Simulation summary

* CdAlSbSe (R3m): r²SCAN+rVV10 volume 28.6 Å³ per atom
* Na2PdBr6 (P21/c): r²SCAN+rVV10 energy of formation -0.97 eV per atom
* PbHgCa (P6$_{3}$mc): r²SCAN+rVV10 bulk modulus 47 GPa
* YCa$_{2}$SbO$_{6}$ (R$\bar{3}$): HSE06 theoretical least direct gap 6.10 eV